According to revPBE+D3, the (110) surface of cubic sodium monosulfide (11.6 Å film) has an electron affinity of 2.12 eV.

At the DFT (PBEsol) level, elemental silicon shows a bulk modulus K of 94 GPa. In the lab, it shows a bulk modulus of 99 GPa (experimental reference value).

According to r2SCAN+D3(BJ), TiPtSe₂Te₂ [No. 6] has an average DOS within approximately ±0.4 eV of the Fermi level of 0.256 states/eV per atom.

According to DFT (PBE), a freestanding sheet of rhombohedral germanium(II) selenide (1 layer) has a conduction-band effective mass of 0.31 m₀.

At the DFT (r2SCAN) level, the (11-20) surface of Li2NbBiO6 [R-3] (7.8 Å film) shows an electron affinity of 5.81 eV.

At the DFT (PBEsol) level, the (110) surface of RbNaF₂ [No. 123] (7.9 Å film) shows an electron affinity of 1.03 eV.

According to DFT (PBE), a neutral vacant bromine site (Va_Br) in Li₄Cl₃Br [No. 65] (32-atom cell) has a mean outward displacement of first-shell atoms from the defect site of -0.110 Å and a maximum atomic displacement in the host lattice of 0.142 Å.

At the DFT-LDA level, the (100) surface of C54 titanium digermanide [No. 70] (7.4 Å film) shows a workfunction of 4.28 eV.